Simulation summary

Calculations on a freestanding Hf0.5Zr0.5O2 membrane with (110) faces and 6 cation layers, derived from the tetragonal P42/nmc polymorph (indexed on a 3.6 × 3.6 × 5.2 Å cell, Hf and Zr in alternate planes, with 2 HF taken up on each face per 26 Å² cell) with r2SCAN+rVV10 (remark: not checked against measurements; it may have no barrier to the lower form; only metastable) yield a surface stress along the cell's 5.06 Å edge (positive if tensile) of 0.91 N/m, a surface stress perpendicular to the cell's 5.06 Å edge (positive if tensile) of 1.48 N/m and a magnitude of the shear surface stress along the cell's 5.06 Å edge of 0.00 N/m.

With r2SCAN+rVV10, we obtain for a Pca2_1 ZrO2 (101) slab in vacuum (8 cation layers) (polar axis c, with 1 × (OH⁻ added on the positive face and H⁺ added on the negative face) per 37 Å² cell) (remark: not checked against measurements) a surface stress along the cell's 5.06 Å edge (positive if tensile) of 0.62 N/m, a surface stress perpendicular to the cell's 5.06 Å edge (positive if tensile) of 5.14 N/m and a magnitude of the shear surface stress along the cell's 5.06 Å edge of 1.34 N/m.